DFT results

| Formula | Theory | Shortest C-Al distance (adsorbate C, surface Al) [angstrom] | Longest C–H bond in the adsorbed species [angstrom] | Longest intra-adsorbate C-C bond length [angstrom] | Intramolecular C–F bond length of the adsorbed species [angstrom] |
|---|---|---|---|---|---|
| CHCCHCCF2 on Al-terminated θ-CuAl2(001) | rev-vdW-DF2 | 1.98 | 1.11 | 1.48 | 1.34 |